Q: What does HSE06 give for a neutral Se interstitial in YTlSeTe (space group R3m) (28-atom cell, from the pure elements) (remark: doubtful: it includes the strain energy of another functional's geometry)?
A: The defect formation energy is 0.7 eV.

Q: What does r²SCAN+rVV10 give for the point defect V_{Y}× in Y₃PdZn₃Ge₂ (space group P31m) (vs. pure elements, 54 atoms/cell)?
A: The defect formation energy is 3.9 eV.

Task: estimate the PBEsol result for the point defect V_{Ru}× in Ta₃NbW₂Ru₂ (space group Pmm2) (vs. pure elements, 32 atoms/cell).
Answer: defect formation energy 2.6 eV

Q: What does SevenNet-0 (machine-learned potential) give for a neutral Ba vacancy in BaCa3Pd (space group Pm-3m) (40-atom cell, from the pure elements)?
A: The defect formation energy is 0.2 eV.